Q: What does r²SCAN give for an O atom (bonded to 2 In and 1 Ga at 1.85 to 2.18 Å) in a-InGaZnO4 (low density, 4.75 g/cc) (defect-free, quenched sample 3) (remark: such values missed their lab check; a learned potential made the glass)?
A: The ¹⁷O quadrupolar coupling constant C_Q is 5.71 MHz and the electric field gradient asymmetry parameter is 0.13.